Calculated properties

formula  case  functional  remark  result
low-density a-InGaZnO4 (ρ = 4.75 g/cm³)  O atom (neighbours Ga at 1.85 Å (which has 4 O), In at 2.09 Å (4 O), In at 2.39 Å (6 O); 3.19 Å from the defect) at an O vacancy (charge +1; the missing O was bonded to 3 In; nearest metals In at 2.0 Å, In at 2.3 Å, In at 2.4 Å, Ga at 3.3 Å and Ga at 3.7 Å)  HSE06 on r²SCAN geometries  a learned potential made the glass; this form is never the stable one in HSE06  local s spin magnetization inside the PAW sphere 0.006 electrons; α minus β p-electron population in the atom's PAW sphere 0.085 electrons
amorphous In-Ga-Zn oxide (In:Ga:Zn = 2:1:3)  Zn atom (neighbours O at 1.90, 1.94 and 2.09 Å; H at 1.70 Å; nearest metal In at 3.04 Å; 1.7 Å from the defect) at an O vacancy holding one H (charge 0; as H on metal; the missing O was bonded to 2 In and 1 Zn; nearest metals Zn at 1.8 Å, In at 2.1 Å, In at 2.3 Å, In at 3.4 Å and Zn at 3.4 Å)  DFT-r2SCAN  a learned potential made the glass; it may ionize in a larger cell; this form is never the stable one in HSE06  local s spin magnetization inside the PAW sphere 0.010 electrons; α minus β p-electron population in the atom's PAW sphere 0.012 electrons; d spin density integrated over the atom's PAW sphere 0.004 electrons